compound	method	energy relative to the starting structure [eV]
Si: silicon with 2 P added and 3 Si removed, in charge state +1, structure 023dbc	PBEsol	-0.86
HfO2: the (−111) surface of monoclinic HfO2 with 1 Cl, 1 O and 3 H added, structure 053d66	PBEsol	-4.87